| compound | space group | case | theory | remark | result |
|---|---|---|---|---|---|
| elemental silicon (Si) | - | defect pair of the iron interstitial and the hydrogen interstitial, charge +2, spin 3/2, about Cs symmetry, nucleus: Si with 4 Si at 2.35 to 2.41 Å and 1 Fe at 2.77 Å, 2.77 Å from the atom with the most spin, mean of 2 alike | r²SCAN on HSE06 geometries | the isotropic part lacks core polarization | isotropic ²⁹Si hyperfine coupling a -4.48 MHz; axial ²⁹Si hyperfine coupling b (A∥ = a + 2b) -0.54 MHz |
| the gas-phase reaction Pb(NMe2)3 → Pb(NMe2)2 + NMe2 | - | - | PBE0-D3(BJ) | - | Pb-N distance to the leaving ligand in the reactant 2.288 Å; total Wiberg-Mayer bond order to the leaving ligand 0.58; relaxed force constant of the bond that breaks 67 N/m; Bader charge on the leaving ligand in the reactant -0.26 e; electronic dissociation energy to unrelaxed fragments 103 kJ/mol |
| fluorinated monoclinic HfO2(-111), with 18.3 F per nm² | - | Cl atom (bonded to Hf, and to Hf of the surface) of intact adsorbed HfCl4, coverage 0.76 per nm² | r²SCAN+rVV10 | the surface is metastable, as it has a lower form; partly dissociated, with a bond stretched by over 18%; a bond of the surface opens | bond length Cl-Hf 2.72 Å; bond length Cl-Hf (to the surface) 2.49 Å; height above the adsorbate-free surface's top heavy atom 0.5 Å |
| O interstitial in amorphous InGaZnO₄ | - | peroxide site, bond lengths at q = 0: O(1)–Ga 1.88 Å, O(1)–Zn 2.07 Å, O(2)–Zn 2.00 and 2.22 Å | DD-PBE0 | a learned potential made the glass; not checked against measurements, and a related check on crystals missed; a single hole may be bound too weakly; one site in one model; includes a lasting rearrangement of the glass | effective correlation energy U -0.90 eV |
| amorphous SiO2 with 4.1 OH per nm² | - | C atom (in C4H12NSi; bonded to 3 H and N; one of 2 alike) of the adsorbed product of the step O-H* + SiMe2(NMe2)2 → O-SiMe2(NMe2)* + HNMe2, coverage 0.69 per nm² | r²SCAN on r²SCAN+rVV10 geometries | one small patch, and a learned potential made the glass; the surface is metastable, as it has a lower form; the product may have lower forms | Bader charge of C (ground state) 0.34 e; Bader charge of C (with the core hole, counting its charge) -0.80 e; adsorbate's gain of Bader electrons with the core hole (which overstates the charge transfer) 0.07; range of the initial-state C 1s shifts over the like atoms (highest less lowest) 0.17 eV |
| N_O defect in a-In-Zn-O (In/Zn = 1/3) | - | charge state -1, nitride ion, bond lengths N–Zn 2.01 Å and N–In 2.07, 2.09 and 2.19 Å | r2SCAN | a learned potential made the glass | highest harmonic wavenumber of the defect's atoms, with the host held 672 cm-1; Bader charge of that N -1.46 e |
| orthorhombic Li₂La₂Si₃ | No. 63 | structure optimized with r2SCAN, axes chosen so that b > c > a | LAK + Boltzmann transport with a constant mean free path | not checked against measurements | transverse orbital magnetoresistance Δρ/ρ (averaged over three axes, with field times mean free path at 100 T nm) 11 %; transverse orbital magnetoresistance Δρ/ρ (averaged over three axes, with field times mean free path at 1000 T nm) 260 %; longitudinal orbital magnetoresistance Δρ/ρ (averaged over three axes, with field times mean free path at 100 T nm) 4.6 %; longitudinal orbital magnetoresistance Δρ/ρ (averaged over three axes, with field times mean free path at 1000 T nm) 49 % |
| single Bi atom on freestanding graphene with an alternating N/O-substituted divacancy of 4 rim atoms | - | - | rev-vdW-DF2 on r²SCAN+rVV10 geometries | the same calculation in r2SCAN+rVV10 missed its lab check; may not be converged | binding energy (at its deepest site, against the free atom, positive if bound) 0.52 eV; energy relative to an adatom on the pristine sheet (at its deepest site) -0.34 eV |
| Ta₂O₅ (amorphous) | - | reaction Ta-O + H2 → Ta-H + H-O of one molecule with one Ta-O bond, one representative bond, d(Ta–O) = 2.05 Å, forming ∠Ta–O–Ta = 108° and 124°, attacked Ta bound to 6 O, leaving O to 3 Ta | transition-state theory on r²SCAN+rVV10 | not checked against measurements; a learned potential made the glass; may be several orders of magnitude too high; the search is unsure in glasses with a metal; reducing the cations instead may be far more favourable; rough, as the saddle's unstable mode wasn't resolved; the attacked bond doesn't fully break; a higher saddle may lie on the way; no tunnelling or back reaction | log10 of the rate constant in s⁻¹ (once the molecule is beside the bond, 25 °C) -9.9; log10 of the rate per bond in s⁻¹ (in equilibrium with the gas at 1 bar, 25 °C) -26.9 |
| gaseous P(tBu)Cl2 | - | name: (tert-butyl)dichlorophosphine | ωB97M-V//ωB97X-D3(BJ) | - | vertical ionization energy 9.25 eV |
| CH₃CHNCH₃ adsorbed on the Ni/Si-terminated NiSi(111) surface | - | - | rev-vdW-DF2 | - | shortest bond from adsorbate C to surface Si 1.96 Å; shortest bond from adsorbate N to surface Si 1.95 Å; C-C bond length within the adsorbate 1.53 Å; longest C-N bond length within the adsorbate 1.53 Å |
| thermal Ru ALD on Ru(0001) using sequential pulses of CpRu(CO)2Et, HI and H₂ | - | doses: 10 Pa for 2 s then 100 Pa for 10 s then 100 Pa for 10 s, with 5 s purges | a mean-field microkinetic model on optB88-vdW//rev-vdW-DF2 (worse than guessing on published processes) | this model missed its lab check; the model has no sink for the precursor's carbon, so any that stays limits growth; self-limited growth, with solid C favoured | net Ru growth per cycle (400 °C) 0.58 atoms/nm² |
| interstitial O in amorphous In-Ga-Zn oxide (In:Ga:Zn = 1:1:2) | - | at a site where it rests at charge 0 as a peroxide ion, with O bonded to In at 2.17 Å, Zn at 2.25 Å, In at 2.31 Å, and O bonded to Zn at 1.95 Å, In at 2.12 Å, Fermi level at the conduction band minimum, against ½O2 | r2SCAN | a learned potential made the glass; not checked against measurements, and a related check on crystals missed; one site in one model | formation energy (charge 0) 0.89 eV; formation energy (charge -2) -1.10 eV |
| intermediate in the aqueous cleavage of the Si-B bond of SiH2(OH)-BH3⁻ (a cluster model of boron-doped silicon) by HF | - | 3 further explicit waters, etchant at 1 mol/L, direct path with no adduct; at this point: with the bond whole | B3LYP-D4/C-PCM | - | Si-B distance (bond to the leaving group) 2.246 Å |
| gas-phase dissociative ionization e⁻ + Ga(NEtMe)3 → Ga(NEtMe)2 + NEtMe⁺ (rearranged) + 2 e⁻ | - | - | r²SCAN-D4//ωB97X-D3(BJ) | not checked against measurements | thermochemical threshold energy at 0 K 8.17 eV |
| amorphous mixed oxide of indium, gallium and zinc in the atomic proportions 4:1:1 | - | O atom (bonded to 4 In at 2.08 to 2.31 Å), defect-free quenched configuration #2 | r2SCAN | such values missed their lab check; a learned potential made the glass | quadrupole coupling C_Q of ¹⁷O -1.76 MHz; field-gradient asymmetry η 0.52 |